Computed values

Within r2SCAN+rVV10, the Ag₂ZnSnS₄(110) surface (Pm) is found to have a surface energy of 0.56 J m⁻².

Within r2SCAN+rVV10, Sr₃BN₃ (P4/mmm) is found to have a shear modulus of 20 GPa and an elastic modulus of 54 GPa.

CsCo3InSn4 (P6/mmm) was studied in a learned potential, on slabs that it relaxed and DFT didn't, where its average surface energy of the equilibrium crystal shape from slabs relaxed with a machine-learned potential rather than DFT equals 0.58 J m⁻², its fractional contribution of the dominant facet family to the Wulff surface area, using MLFF-relaxed rather than DFT-relaxed slabs equals 49 %, its equilibrium morphology flatness from MLFF-optimised slabs without DFT re-optimisation equals 2.43, its Wulff shape elongation (MLIP-relaxed slabs, no DFT relaxation) equals 1 and its Wulff particle sphericity Ψ (surface slabs relaxed by a machine-learning force field, not DFT) equals 0.82.

Within r2SCAN+rVV10, Li3In3GeTe4Se4 (P-4) is found to have a compression modulus of 26 GPa.

BaAu₂O₄ (I4₁/a) was studied in an optimally tuned hybrid (PBE-based, with a spin-orbit correction), where its calculated energy difference ΔEg between the smallest direct and fundamental band gaps using the optimally tuned (OT) hybrid equals 0.01 eV.

Hᵢ in CdAl₂SiSb₄ (I-42m) was studied in the study of a defect (r2SCAN+rVV10, against HSE06's band edges), where its formation energy of the defect with the Fermi level at mid-gap, under growth conditions that favour it equals 1.57 eV.

Within PET-MAD, on structures that it relaxed and DFT didn't, the (001) surface of Y2Zr4C3N3 (P21/m) (remark: on (001), nearest to N) is found to have an energy barrier for dissociating gaseous H₂ on the surface from a machine learning force field (MLFF), with structures optimised by the same model of 0.51 eV and a transition-state energy for H₂ dissociation (MLIP energies and geometries) of 0.51 eV.

MgMoN₂ (P-6m2) was studied in r2SCAN meta-GGA, where its ρ equals 6.32 g/cm³, its ΔE vs. competing phases equals 42 meV per atom and its cohesive energy of the solid equals 5.25 eV atom⁻¹.

NdZrSb (I4/mmm) was studied in r2SCAN meta-GGA (remark: 4f moments left out), where its net spin moment equals 0.14 μ_B/atom.

Within HSE06 hybrid DFT, Ti₇Ge₁₆OsO₄₈ (P2) (remark: the magnetic order is undecided) is found to have a net spin moment of 0.03 μ_B/atom.

Zr15GeO32 (P1) was studied in r2SCAN meta-GGA, where its ρ equals 5.76 g/cm³, its ΔE vs. competing phases equals 25 meV per atom and its cohesive energy of the solid equals 7.35 eV atom⁻¹.

DyPtIn (P-62m) was studied in r2SCAN meta-GGA (remark: 4f moments left out), where its net spin moment equals 0.00 μ_B/atom.